gaseous Ni(CO)2(SMe2) (name: dicarbonyl(dimethyl sulfide)nickel) was studied in r2SCAN-D4//ωB97X-D3(BJ) (remark: not checked against measurements; the double hybrid and the other functionals disagree; more diffuse functions might bind the anion more), where its adiabatic electron affinity EA_ad equals 0.51 eV and its anion VDE equals 0.55 eV.
(Zn, Ti)-codoped w-GaN with Zn on 8.33% and Ti on 8.33% of cation sites ((0001) film, +2% biaxial strain, one Ga40Zn4Ti4N48 SQS) was studied in DFT-r2SCAN (remark: not checked against measurements), where its vL along c at constant D equals 7.54 km s⁻¹.
Within DFT-HSE06, an undercoordinated C atom substituting for Si in the topmost layer and bonded only to three C near the boundary between SiO2 and the polar faces of 4H-SiC (model 4) (0.9 Å into the 4H-SiC from interface 1, the Si face, (0001), of 4H-SiC against SiO2, total charge 0, reaction: C-H + HF → C-F + H2) (remark: one path at one site in one model; an end point may not be fully relaxed; not checked against measurements) is found to have an initial-state energy EIS referenced to the isolated neutral passivated dangling bond and HF(g) of 0.29 eV, a FS energy vs. lone neutral passivated center and HF(g) of 1.37 eV and a ΔE_rxn (separated reactants → separated products) of 1.09 eV.
O adatom on H-terminated Ge(110) (one H per top-layer Ge atom) (areal density of adsorbates: 0.74 nm⁻²) was studied in r2SCAN+rVV10 (remark: at best metastable, as a reacted form is lower in r2SCAN+rVV10; a bond of the surface opens), where its Q_Bader(adsorbate), net equals -1.28 e, its adsorbate-induced shift of the vacuum level equals 0.03 eV and its absolute Hirshfeld spin moment of the adsorbate equals 0.00 Bohr magnetons.
Within ωB97M-V//r2SCAN+rVV10, the reaction SnCl2* + F* + SiCl4(g) → SnCl3* + SiFCl3(g) at a top Sn atom (originally bonded to 5 O and 1 F) on fluorinated rutile SnO2(110), with 9.3 F per nm² (1.29 nm² cell) (remark: not checked against measurements; a state may be metastable; sensitive to the slab's thickness) is found to have a ΔE of ligand uptake of -0.61 eV.
interstitial H near the interface of amorphous HfO2 on amorphous InGaZn4O7 (2.7 Å into the amorphous HfO2 from interface 1, bonded to 1 O at charge +1, bonded to 1 Ga + 1 Zn at charge -1) was studied in DFT-HSE06 (remark: one site in one model; one charge is only metastable; its depth differs with its charge; this method missed its lab check), where its thermodynamic transition level ε(+1/-1) relative to the valence band maximum of amorphous InGaZn4O7 equals 3.51 eV, its energy from the +1/-1 transition level up to the amorphous InGaZn4O7 CBM equals -1.04 eV, its thermodynamic transition level ε(+1/-1) relative to the valence band maximum of amorphous HfO2 equals 3.30 eV and its energy from the +1/-1 transition level up to the amorphous HfO2 CBM equals 2.26 eV.
Within CCSD(T)//ωB97X-D3(BJ), the gas-phase dissociative electron attachment e⁻ + MoH2F → MoHF + H⁻ (remark: not checked against measurements) is found to have a reaction threshold energy from thermochemistry at 0 K of 1.84 eV.
the TiSi2(131) surface step SiI3(ad) → SiI2(ad) + I(ad) (Strukturbericht C54, Si/Ti-terminated, cell edges a < b < c) was studied in harmonic transition-state theory on RPBE//rev-vdW-DF2 (remark: the path may rise further; the barrier may be far too high, as the path may not begin at the reactant's lowest pose; only an estimate, as no saddle converged; further bonds break past the saddle), where its log10 of the rate constant of the forward reaction in s⁻¹ at 200 °C equals 9.1, its log10 of the rate constant of the forward reaction in s⁻¹ at 300 °C equals 9.7, its log10 of the rate constant of the forward reaction in s⁻¹ at 400 °C equals 10.1 and its log10 kb (s⁻¹ per site, unit coverages) at 300 °C equals 5.3.
fluorine incorporated in place of oxygen in an amorphous In-Ga-O network (In-to-Ga ratio of 1 to 1) (O site, d(Ga–O) = 1.85, 1.88, 2.04 Å in the defect-free cell, EF = E_CBM, chemical potentials from ½F2 and ½O2) was studied in DFT-HSE06 (remark: a learned potential made the glass; not checked against measurements; one site in one model; includes a lasting rearrangement of the glass), where its charged-state formation energy (q = +1) equals -0.69 eV.
Within DFT-HSE06, an Al atom (bonded to 5 O at 1.73 to 1.92 Å; 3.5 Å into the amorphous Al2O3 from the interface) in a stack of Al2O3 on In-terminated InP(001) (remark: one small model of the interface) is found to have a ground-state Al partial charge from intrinsic atomic orbitals of 1.32 e.
an extra Na atom in organosilicate glass (SiCOH) with one methyl group to each Si (net charge +1, Fermi energy at midgap, cell average over ground-state sites) was studied in HSE06 on r2SCAN geometries (remark: not checked against measurements; the glass is a bond-switching model), where its solution energy relative to a free Na atom equals -2.25 eV.
Within ωB97M-V//r2SCAN+rVV10, the reaction [CHO2]* + MoO2Cl2 → Cl* + [CHO2]MoO2Cl at a full inhibitor layer of HCOOH (bound by HCOOH + OH* → CHO2* + H2O; 4.1 per nm²) on amorphous SiO2 with 4.1 OH per nm² (1.45 nm² cell) (remark: not checked against measurements; an unconfirmed saddle; one patch of a glass that a learned potential made; the slab has a lower form) is found to have an ETS − E(separated reactants) of 0.82 eV and an Ea from the adsorbed state of 1.83 eV.
dissociation of adsorbed AlH2 into AlH* and H* on Al-terminated Al3Ta(110) was studied in RPBE//rev-vdW-DF2 (remark: the saddle has no imaginary mode on a rigid slab; the top lies below the separated reactants or products), where its forward barrier Ea,fwd, referenced to the adsorbed reactant equals 0.45 eV.
Within LAK on r2SCAN geometries, Si3Ge (P-4m2) with Ga on 1.04% of the Si sites (3.8×10²⁰ cm⁻³) (ordered alloy, periodic array of neutral dopants, site beside 2 Si and 2 Ge, at the undoped r2SCAN lattice, site symmetry mm2, no spin-orbit coupling) (remark: the same calculation in HSE06 missed its lab check; another form is close in energy, and other methods may prefer it) is found to have an optical effective mass of the undoped host at the same hole concentration in the rigid-band approximation of 0.340 m0 and a rigid-band unscreened plasma energy of the pristine host at equal hole density of 1.24 eV.
the aqueous conversion of [Ga(C6H5O2)(H2O)4]²⁺ (octahedral, singlet, ligand bound by 1 phenolic O and 1 phenolic OH, protonated at coordinated phenolic O) to [Ga(C6H5O2)(H2O)5]²⁺ (octahedral, singlet, ligand bound by 1 phenolic O, protonated at phenolic O) (balanced by liquid water; ligand, in any protonation state: catecholate) was studied in r2SCAN-D4/SMD//B3LYP-D4 with no outer waters (remark: not checked against measurements), where its ΔG° at 25 °C equals 2.4 kJ mol⁻¹.
the gas-phase electron-impact dissociative ionization SbCl2(NCO) + e⁻ → NCO⁺ + SbCl2 + 2e⁻ was studied in PBE0-D3(BJ)//ωB97X-D3(BJ) (remark: not checked against measurements), where its reaction threshold energy from thermochemistry at 0 K equals 15.04 eV.